| Compound | Case | Functional | Remark | Result |
|---|---|---|---|---|
| amorphous Si3N4 with 4.3 NH2 and 4.3 NH per nm² | etch step (*N)Si(OH)3 + H2O(g) + H2O(g) → *NH + H2O(g) + Si(OH)4(g) (H2O breaking the last Si-N back bond, with a second H2O as the proton's relay; once the site has reacted with 2 H2O), at the Si that starts bonded to O at 1.62, O at 1.64, O at 1.64 and N at 1.75 Å, whose 1.75 Å bond breaks, 1.16 nm² cell | r2SCAN+rVV10 | its edge-sharing tetrahedra may be unusually reactive; one patch of a glass that a learned potential made; one site of one small amorphous model; the surface is metastable, as it has a lower form | ZPE correction to the reaction energy (separated reactants → separated products) 0.02 eV |
| Ge(110) covered by 1 ML H (one per top Ge atom) | etch step (*Ge)(*GeH)GeCl2 + Cl2(g) → (*GeH)GeCl3 + *GeCl (Cl2 breaking the Ge-Ge back bond; once the site has reacted with 1 HCl), 1.36 nm^2 surface supercell | r2SCAN+rVV10 | - | ΔZPE of reaction (separated reactants → product) 0.04 eV |
| a-SiO2 with 4.1 OH/nm² | etch step (*O)2Si(OH)2 + HF(g) → (*O)SiF(OH)2 + *OH (HF breaking the Si-O back bond), starting geometry around one Si atom: Si-O bonds of 1.60, 1.63, 1.64 and 1.64 Å, in a cell of 1.45 nm² | r2SCAN+rVV10 | one patch of a glass that a learned potential made; one site of one small amorphous model; the surface is metastable, as it has a lower form | ΔZPE of reaction (separated reactants → product) 0.07 eV |
| As2Se3 in the amorphous state | reaction As-Se + NH3 → As-NH2 + H-Se of one molecule with one As-Se bond, single typical site: bond length 2.41 Å, As under attack with 3 Se neighbors, departing Se with 2 As neighbors and a bond angle of 94° | r2SCAN+rVV10 | a learned potential made the glass | ΔZPE of reaction (vs. free molecule + bare glass) -0.03 eV |
| amorphous GeSe | reaction Ge-Se + H2O → Ge-OH + H-Se of one molecule with one Ge-Se bond, at one 2.52 Å bond picked for a low transition state, with the attacked Ge bonded to 3 Se, and the leaving Se to 2 Ge at an angle of 89° to the bond | r2SCAN+rVV10 | a learned potential made the glass; the attacked bond doesn't fully break | ΔZPE of reaction (vs. free molecule + bare glass) -0.02 eV |
| HfSiO4 in the amorphous state | reaction Si-O + H2S → Si-SH + H-O of one molecule with one Si-O bond, one representative site: d(Si–O) = 1.66 Å, attacked Si neighbors 4 O, leaving O neighbors 1 Si + 2 Hf, ∠Si–O–X = 100°, 101° from this bond | r2SCAN+rVV10 | a learned potential made the glass; other bonds change too | ΔZPE of reaction (vs. free molecule + bare glass) 0.16 eV |
| Y2O3 in the amorphous state | reaction Y-O + HBr → Y-Br + H-O of one molecule with one Y-O bond, for a single typical 2.2 Å bond, target Y 6-fold coordinated by O, leaving O 4-fold by Y at 104°, 106° and 134° to the bond | r2SCAN+rVV10 | a learned potential made the glass; other bonds change too; the molecule falls apart with no barrier; the attacked bond doesn't fully break | ΔZPE of reaction (vs. free molecule + bare glass) 0.17 eV |
| otherwise clean pseudomorphic Si0.5Ge0.5(001)-2×1 on Si (−2.0% in-plane strain) | reaction BCl* → B* + Cl* (decomposition of an adsorbed fragment; the group's Cl moves to a surface Ge atom that is bonded to its site) bridging neighbouring atoms of two dimers in one row (Si and Si), periodic surface cell, 2.36 nm² | r2SCAN+rVV10 | a state with two lone dangling bonds may have a lower, spin-polarized form; one random arrangement of the alloy; the reference surface relaxed to a lower form | difference in zero-point energy between products and reactants (products minus reactants) -0.01 eV |
| SnO2 in the amorphous state | reaction Sn-O + HCl → Sn-Cl + H-O of one molecule with one Sn-O bond, a single typical 2.22 Å bond between the attacked Sn (bound to 7 O) and the leaving O (bound to 3 Sn, angles to the bond 113° and 139°) | r2SCAN+rVV10 | a learned potential made the glass; other bonds change too; the molecule falls apart with no barrier; the attacked bond doesn't fully break | ΔZPE of reaction (vs. free molecule + bare glass) 0.19 eV |
| MgO(111) with a hydroxylated surface of 13.1 bridging OH/nm² | etch step *Mg + *OH + HI(g) → *Mg-I + H2O(g) (HI turning OH into H2O), supercell cross-section 0.91 nm² | r2SCAN+rVV10 | - | ZPE correction to the reaction energy (separated reactants → separated products) 0.08 eV |
| Ge(001) surface with a 2×1 surface unit cell and H termination | reaction H(g) + H* → H2(g) (abstraction by a radical) at a surface Sn atom next to Ge, periodic surface cell, 2.56 nm² | r2SCAN+rVV10 | - | ZPE correction to the reaction energy, separated reactants → separated products 0.10 eV |
| F-terminated Si(100)-(2×1), one F per dimer atom | etch step F(g) → F (on its neighbour Si), with the surface's Si-Si parted (the first reaction of F• near the Si-Si back bond of (*Ge)(*Si)SiF2; once the site has reacted with 1 F2; Ge in place of one of the site's Si neighbours), 1.18 nm^2 surface supercell | r2SCAN+rVV10 | - | ΔZPE of reaction (separated reactants → product) 0.04 eV |
| ZnSnO3 in the amorphous state | reaction Zn-O + HCl → Zn-Cl + H-O of one molecule with one Zn-O bond, at a representative 1.93 Å Zn–O bond, attacked Zn coordinated by 4 O, leaving O by 3 Zn and 1 Sn at 110°, 119° and 126° to the bond | r2SCAN+rVV10 | a learned potential made the glass; other bonds change too; the molecule falls apart with no barrier; the attacked bond doesn't fully break; the energy may include a settling of the glass | ΔZPE of reaction (vs. free molecule + bare glass) 0.18 eV |
| Ga2O3 in the amorphous state | reaction Ga-O + HF → Ga-F + H-O of one molecule with one Ga-O bond, attack on the Ga of an GaO4 unit at one 1.84 Å bond chosen for a low saddle point, leaving O shared by 3 Ga at 94° and 118° to that bond | r2SCAN+rVV10 | a learned potential made the glass; other bonds change too; the attacked bond doesn't fully break | ΔZPE of reaction (vs. free molecule + bare glass) 0.09 eV |
| amorphous GeSe2 | reaction Se-Se + HCl → Se-Cl + H-Se of one molecule with one Se-Se bond, at one 2.35 Å bond picked as typical, with the attacked Se bonded to 1 Se and 1 Ge, and the leaving Se to 1 Se and 1 Ge at an angle of 96° to the bond | r2SCAN+rVV10 | a learned potential made the glass; the attacked bond doesn't fully break | ΔZPE of reaction (vs. free molecule + bare glass) 0.04 eV |
| unpassivated Re(0001) surface | reaction ZnEt2 → ZnEt* + Et* (dissociative adsorption), periodic surface cell, 1.05 nm² | r2SCAN+rVV10 | - | ΔZPE of reaction (separated reactants → product) -0.04 eV |
| La2Hf2O7 in the amorphous state | reaction La-O + HCl → La-Cl + H-O of one molecule with one La-O bond, at a representative 2.55 Å La–O bond, with the attacked La coordinated by 8 O, and the leaving O by 1 Hf and 3 La at 101°, 111° and 115° to that bond | r2SCAN+rVV10 | a learned potential made the glass; other bonds change too; the molecule falls apart with no barrier; the attacked bond doesn't fully break; includes a lasting rearrangement of the glass | ΔZPE of reaction (vs. free molecule + bare glass) 0.14 eV |
| GaN(0001) with three OH and one H2O per four top-layer Ga atoms, one on each | etch step *Ga + *OH + HBr(g) → *Ga-Br + H2O(g) (HBr turning OH into H2O), 1.05 nm^2 surface supercell | r2SCAN+rVV10 | other bonds change too; the polar slab has an unscreened field; the surface is metastable, as it has a lower form | ZPE correction to the reaction energy (separated reactants → separated products) 0.06 eV |
| MgF2(110) facet | ligand transfer F* + BCl3 → Cl* + BFCl2, which hands Cl to a top Mg atom (originally bonded to 5 F; already with 1 Cl in place of as many F), 1.58 nm^2 surface supercell | r2SCAN+rVV10 | the product has a lower form | ZPE correction to the reaction energy (separated reactants → separated products) 0.02 eV |
| a-Si2N2O with coverages of 1.7 nm⁻² for NH2, 3.4 nm⁻² for OH and 3.4 nm⁻² for NH | etch step (*N)(*O)2Si(NH2) + HF(g) + NH3(g) → (*O)2SiF(NH2) + *NH + NH3(g) (HF breaking the Si-N back bond, with NH3 as the proton's relay), Si site, starting coordination 2 O (1.63, 1.64 Å) + 2 N (1.71, 1.72 Å), rupture of the 1.72 Å bond, lateral cell area 1.18 nm² | r2SCAN+rVV10 | its edge-sharing tetrahedra may be unusually reactive; one patch of a glass that a learned potential made; one site of one small amorphous model; the surface is metastable, as it has a lower form | ZPE correction to the reaction energy (separated reactants → separated products) 0.15 eV |
| amorphous La2Si2O7 | reaction La-O + HCl → La-Cl + H-O of one molecule with one La-O bond, at one 2.16 Å bond picked for a low product, with the attacked La bonded to 6 O, and the leaving O to 3 La at angles of 127° and 138° to the bond | r2SCAN+rVV10 | a learned potential made the glass; other bonds change too; the molecule falls apart with no barrier; the attacked bond doesn't fully break | ΔZPE of reaction (vs. free molecule + bare glass) 0.15 eV |
| (100)-oriented nickel with a clean surface | etch step CCl4(g) → CCl (on 4 Ni) + 3 Cl (each on 4 Ni) (CCl4 breaking its C-Cl bond), 0.96 nm^2 surface supercell | r2SCAN+rVV10 | - | ΔZPE of reaction (separated reactants → product) -0.03 eV |
| LiF(100) | ligand transfer F* + SiH4 → H* + SiH3F, which hands H to a top Li atom (originally bonded to 5 F), 1.18 nm² cell | r2SCAN+rVV10 | the product has a lower form | ZPE correction to the reaction energy (separated reactants → separated products) 0.03 eV |
| F-terminated α-Al2O3(0001) (15.3 F/nm²) | ligand transfer F* + Si(CH3)3(OCH3) → OCH3* + SiF(CH3)3, which hands OCH3 to a top Al atom (originally bonded to 3 O and 3 F), 1.37 nm^2 surface supercell | r2SCAN+rVV10 | a surface atom is also pulled from its site; the product has a lower form | ZPE correction to the reaction energy (separated reactants → separated products) -0.02 eV |